First-principles data

At the r2SCAN molecular dynamics level, the O primary knock-on atom (PKA) in SiO₂ (α-quartz structure, bonded to 2 Si, 180-atom cell at 0 K, kicked about 3° off [000-1], 45° from pointing at a bonded neighbour, on a line that passes 1.2 Å from the Si atom 1.1 Å ahead, one trajectory after a recoil of 20.6 eV) shows a PKA displacement magnitude Δr(t = 2.9 fs) of 0.45 Å, a PKA displacement magnitude Δr(t = 3.67 fs) of 0.56 Å, a PKA displacement magnitude Δr(t = 6.14 fs) of 0.88 Å, a PKA displacement magnitude Δr(t = 8.76 fs) of 1.19 Å, a PKA displacement magnitude Δr(t = 12.53 fs) of 1.61 Å and a PKA displacement magnitude Δr(t = 19.43 fs) of 2.22 Å.
At the ωB97X-D3(BJ) level, gaseous CoCp(CNMe)⁻ (doublet, anion of: (cyclopentadienyl)(methyl isocyanide)cobalt) shows a Hirshfeld charge of the cobalt atom of -0.03 e, a Hirshfeld fragment charge of Cp of -0.50 e, a Hirshfeld charge on the methyl isocyanide ligand of -0.47 e, an unpaired spin population on cobalt from Hirshfeld analysis of 1.55, a Hirshfeld spin population ρs(Cp) of 0.05 and a Hirshfeld spin population on the methyl isocyanide ligand of -0.59.
According to harmonic transition-state theory on optB88-vdW//rev-vdW-DF2, the reaction Mo(C6H6)(CO)2* → Mo(CO)2* + C6H6* on Mo(110) (remark: the same calculation in rev-vdW-DF2 missed its lab check on barriers; a much lower path may exist; DFT didn't follow the whole path) has a log10 kf(200 °C) in s⁻¹ of -10.8, a log10 kf(300 °C) in s⁻¹ of -6.6, a log10 kf(400 °C) in s⁻¹ of -3.7 and a log10 of the reverse rate constant in s⁻¹ at 300 °C, per site at unit coverages of -7.7.
According to r2SCAN, an O atom (neighbours Zn at 1.94 Å (which has 4 O), In at 2.05 Å (4 O), In at 2.14 Å (5 O); 2.69 Å from the defect) at an O vacancy holding one H (charge +1; as H on metal; the missing O was bonded to 3 In; nearest metals In at 2.0 Å, In at 2.2 Å, In at 2.3 Å, Ga at 3.2 Å and Zn at 3.6 Å) in amorphous InGaZnO4 of low density (4.75 g/cm³) (remark: such values missed their lab check; a learned potential made the glass) has a C_Q (e²qQ/h) of ¹⁷O of 5.66 MHz and an electric field gradient asymmetry parameter of 0.42.
At the ωB97M-V//PBE0-D3(BJ) level, the gas-phase reaction AsH3 + H2O → AsH2(OH) + H2 (remark: not checked against measurements; the barrier from the reactants' complex may be much higher) shows an enthalpy of activation at 298 K (one step, relative to separated reactants) of 244.7 kJ mol⁻¹, a single-step activation free energy from separated reactants at 298 K and 1 bar of 284 kJ mol⁻¹, a single-step activation free energy from separated reactants at 500 K and 1 bar of 311 kJ mol⁻¹ and a single-step activation free energy from separated reactants at 700 K and 1 bar of 338 kJ mol⁻¹.
According to r2SCAN+rVV10, polar Pca2₁ orthorhombic HfO₂ ((101) film at +2% biaxial strain, uniform polarization reversal with the polar and spacer layers swapping roles) has an anion switching displacement relative to the cations (mean) of 0.535 Å and an effective charge of an anion over its travel of -1.92 e.
At the PBE0-D3(BJ)/SMD//B3LYP-D4 with no outer waters and a literature proton hydration energy level, the loss of H⁺ from [In(C₂O₄)(H₂O)₄]⁺ to give [In(C₂O₄)(OH)(H₂O)₃] in water (ligand, in any protonation state: oxalate) (remark: the same calculation in ωB97M-V/SMD missed its lab check; the method's mean absolute error on like measurements is 4.1 log units) shows a −log₁₀ Ka (T = 25 °C) of 2.0.
According to scalar-relativistic r2SCAN, an isolated pair of neutral Se and Hg atoms (lowest electronic state found, spin-unrestricted) has a ⟨S²⟩ at 0.8 Å of 0.00, a ⟨S²⟩ at 0.9 Å of 0.00, a ⟨S²⟩ at 1 Å of 0.00, a ⟨S²⟩ at 1.1 Å of 0.00, a ⟨S²⟩ at 1.2 Å of 0.00 and a ⟨S²⟩ at 1.3 Å of 0.00.
At the r2SCAN+rVV10//rev-vdW-DF2 level, Mo(N(CH3)2)2 adsorbed on Si-terminated Mo3Si(110) (remark: the same calculation in rev-vdW-DF2 missed its lab check) shows a formation energy w.r.t. Mo(s) + CH₄(g) + NH₃(g) + H₂(g) of 2.78 eV.
At the LAK on r2SCAN geometries level, Zn-site-doped InGaZnO₄ (R3m, Sn/(Sn + Zn) = 6.25 at.%, N_Sn = 7.7×10²⁰ cm⁻³) (crystal with Ga and Zn in separate layers, periodic array of neutral dopants, at the undoped r2SCAN lattice, no spin-orbit coupling) (remark: not checked against measurements; its carriers just fill a band of the ordered array, and might be free in a random alloy) shows a dopant scattering strength for electrons 1.09 eV from the band edge at scattering vector 0.60 Å⁻¹, as rms matrix element times cell volume of 210 eV Å³.
According to HSE06-D3(BJ)//r2SCAN+rVV10, the reaction Al(hfac)* + F* + Hhfac(g) → Al(hfac)2* + HF(g) at a top Al atom (originally bonded to 3 F and 3 O) on fluorinated α-Al₂O₃(0001) with 10.2 F/nm² (in a rebuilt form of the surface, 1.37 nm² cell) (remark: not checked against measurements; a state may be metastable; the starting site has a lower form; the surface has many rebuilt forms, and lower ones may exist) has a reaction energy for uptake of the ligand of 0.04 eV.
At the ωB97M-V//ωB97X-D3(BJ) level, the gas-phase dissociation ZrMe2⁻ → ZrMe + CH3⁻ (remark: not checked against measurements; a ground state's spin is unsure) shows a reaction energy for dissociation at 0 K of 3.59 eV.
According to r2SCAN, an O atom (bonded to 2 In and 2 Zn; 3.99 Å from the defect) at an O vacancy holding one H (charge +1; as H on metal; the missing O was bonded to 1 In and 3 Zn; nearest metals Zn at 1.6 Å, Zn at 2.3 Å, In at 2.3 Å, Zn at 2.9 Å and Zn at 3.6 Å) in amorphous In-Zn oxide (In:Zn = 1:2) (remark: such values missed their lab check; a learned potential made the glass; includes a lasting rearrangement of the glass) has a C_Q (e²qQ/h) of ¹⁷O of 3.93 MHz and an electric field gradient asymmetry parameter of 0.41.
At the PBEsol on r2SCAN geometries level, an interstitial Bi atom in OSG (SiCOH) with two methyl groups per three Si atoms (charge +2, Fermi level at mid-gap, mean over cells' lowest sites) (remark: not checked against measurements; the glass is a bond-switching model) shows a solution energy relative to bulk Bi of 5.03 eV and an insertion energy relative to an isolated Bi atom of 2.13 eV.
At the r2SCAN level, substitutional Ta in hexagonal Zr [No. 194] shows a magnetic moment on the Ta atom of 0.0 μB, a relaxation volume ΔV_rel of -6.3 Å³ and a shortest tantalum-zirconium distance of 3.13 Å.
At the a collision-limit estimate on PBE0-D3(BJ) level, the gas-phase reaction SiCpCl3 → SiCl3 + Cp (remark: not checked against measurements) shows an upper limit of log10 k∞ (k∞ in s⁻¹) at 200 °C of -13.3, an upper limit of log10 k∞ (k∞ in s⁻¹) at 300 °C of -7.5 and an upper limit of log10 k∞ (k∞ in s⁻¹) at 400 °C of -3.4.
According to optB88-vdW//r2SCAN+rVV10, the reaction Hf(NMe2)4 → C8H23HfN4* + H* (by C-H scission; Hf(NMe2)4 = tetrakis(dimethylamido)hafnium) at a full inhibitor layer of CF3COOH (bound by CF3COOH → C2O2F3* + ½ H2; 6.3 per nm²) on clean (0001) surface of ruthenium (1.57 nm² cell) (remark: not checked against measurements; a higher saddle may lie on the way; other bonds change too; the inhibitors move aside, over an unknown barrier) has an ETS relative to the separated reactants of 2.36 eV and a shift of the transition-state energy by the inhibitor, inhibited less uninhibited surface, each at its best site of 5.08 eV.
According to r2SCAN on r2SCAN+rVV10 geometries, the reaction Si-F + HCl → Si-Cl + HF of one molecule with one Si-F bond in FSG dielectric (SiOF) with [F] = 7 at.% (Si₃₆F₈O₆₈) (at one 1.58 Å bond picked as typical, with the attacked Si bonded to F at 1.58, O at 1.60, O at 1.60 and O at 1.62 Å, and the leaving F to 1 Si) (remark: the same calculation in r2SCAN+rVV10 missed its lab check on reaction energies; the glass is a bond-switching model) has a ΔEr (free gas + empty glass → reacted glass + free gaseous byproduct, < 0 if favorable) of 0.79 eV.
According to LC-ωPBE-D3(BJ)/SMD//B3LYP-D4, the HF + SiH₂(OH)(SiH₂SiH₃) reaction yielding SiH₂F(OH) + Si₂H₆ in water (undissociated molecules at 1 mol/L in pure water, no explicit solvent) (remark: checked against only a few measurements; the continuum hydrates HF too weakly) has a ΔG_rxn at 25 °C of -133.1 kJ mol⁻¹.
According to PBE0-D3(BJ)//ωB97X-D3(BJ), gaseous CF3 (name: trifluoromethyl radical) has an adiabatic ionization energy of 9.08 eV.
At the CCSD(T)//ωB97X-D3(BJ) level, dissociative ionization of gaseous TiCl₂(NH₂)₂ to TiCl₂(NH₂)⁺ + NH₂ + 2e⁻ by electron impact (remark: not checked against measurements; some of this molecule's thresholds have a large triples correction) shows a thermochemical onset at 0 K of 11.60 eV.
According to PBEsol on r2SCAN geometries, a single Li interstitial in H-free a-SiOC containing 9% C (charge +1, Fermi level at mid-gap, mean over cells' lowest sites) (remark: not checked against measurements; the glass is a bond-switching model) has a solution energy relative to bulk Li of -1.74 eV and an insertion energy relative to an isolated Li atom of -3.42 eV.
According to binary-encounter-Bethe (BEB) theory on Hartree-Fock orbitals with an ωB97M-V threshold, gaseous SnCl2(CO) (name: carbonyldichlorotin) (remark: not checked against measurements) has a peak electron-impact total ionization cross section (TICS) of 12.6 Å² and an electron impact energy at maximum σ_ion of 69 eV.
According to ωB97M-V//ωB97X-D3(BJ), the gas-phase addition Nb((CH3)3CN)(N(CH3)2)3 + HCl → Nb((CH3)3CNH)(N(CH3)2)3Cl (remark: not checked against measurements) has an activation enthalpy at 298 K relative to the separated reactants on the singlet surface of -35.0 kJ mol⁻¹.